Within r²SCAN, a neutral Al vacancy (site 2 of 7) in GaAl7Sb8 [P1] (48-atom cell) is found to have an average nearest-neighbor outward relaxation at the defect site of -0.210 angstrom and a maximum atomic displacement in the host lattice of 0.263 angstrom.